Calculated properties

- In₃AsP₂ (Cc): r2SCAN+SOC (remark: The undoped crystal's own electrons and holes change the coefficient by 10 μV/K or more up to 10¹⁸ per cm³ at 900 K, and the second set's often at heavier doping and lower temperature too. Those values hang on the gap, and on giving electrons and holes the same relaxation time. r2SCAN usually makes a gap too narrow. HSE06 gives these bands a gap of 1.02 eV) undoped carriers of each sign (600 K) 8.2e+15 per cm³, undoped carriers of each sign (900 K) 1.7e+17 per cm³